gaseous ZrMeF3, name: trifluoro(methyl)zirconium by ωB97M-V//ωB97X-D3(BJ) (remark: not checked against measurements) → vertical ionization energy 10.75 eV, AIE 9.76 eV, EA (adiabatic) 0.34 eV, anion VDE 1.38 eV
gaseous RhI(CO)2, name: dicarbonyliodorhodium by CCSD(T)//ωB97X-D3(BJ) (remark: not checked against measurements) → vertical ionization energy 8.82 eV, AIE 8.80 eV, EA (adiabatic) 2.44 eV
gaseous SnMeI3, name: triiodo(methyl)tin by r²SCAN-D4//ωB97X-D3(BJ) (remark: not checked against measurements) → vertical ionization energy 8.82 eV, AIE 8.77 eV, EA (adiabatic) 2.35 eV
gaseous YCl3(AsH3), name: (arsine)trichloroyttrium by r²SCAN-D4//ωB97X-D3(BJ) (remark: not checked against measurements) → vertical ionization energy 10.15 eV, AIE 9.38 eV, EA_v 0.55 eV, EA (adiabatic) 1.15 eV, anion VDE 1.53 eV
gaseous AuI, name: gold monoiodide by CCSD(T)//ωB97X-D3(BJ) (remark: not checked against measurements; includes a large, rough spin-orbit shift) → vertical ionization energy 9.04 eV, AIE 9.04 eV
gaseous Ru(acac), name: (acetylacetonato)ruthenium by B2GP-PLYP-D3(BJ)//ωB97X-D3(BJ) (remark: not checked against measurements; a ground state's spin is unsure) → vertical ionization energy 6.57 eV, AIE 6.49 eV, EA_v 0.21 eV, EA (adiabatic) 0.69 eV
gaseous MgO, name: magnesium monoxide by B2GP-PLYP-D3(BJ)//ωB97X-D3(BJ) (remark: not checked against measurements) → vertical ionization energy 7.70 eV, AIE 7.68 eV, EA (adiabatic) 1.37 eV, anion VDE 1.39 eV
gaseous GaMe(AsH3), name: (arsine)(methyl)gallium by PBE0-D3(BJ)//ωB97X-D3(BJ) (remark: not checked against measurements) → vertical ionization energy 7.33 eV, AIE 6.90 eV
gaseous Bi(OtBu), name: (tert-butoxo)bismuth by PBE0-D3(BJ)//ωB97X-D3(BJ) (remark: not checked against measurements) → vertical ionization energy 7.35 eV, AIE 7.31 eV, EA_v 1.03 eV, EA (adiabatic) 1.23 eV, anion VDE 1.24 eV
gaseous OAc, name: the neutral radical of the acetato ligand by CCSD(T)//ωB97X-D3(BJ) (remark: not checked against measurements) → vertical ionization energy 11.35 eV, adiabatic ionization potential with rearrangement of the cation 7.65 eV, EA_v 2.57 eV, anion VDE 3.71 eV
gaseous Zr(NCO)(OMe)3, name: (isocyanato)trimethoxozirconium by B2GP-PLYP-D3(BJ)//ωB97X-D3(BJ) (remark: not checked against measurements) → vertical ionization energy 10.18 eV, AIE 9.50 eV, EA (adiabatic) -0.04 eV, anion VDE 1.37 eV
gaseous Hf(OEt)4, name: tetraethoxohafnium by r²SCAN-D4//ωB97X-D3(BJ) (remark: not checked against measurements) → vertical ionization energy 8.34 eV, AIE 8.43 eV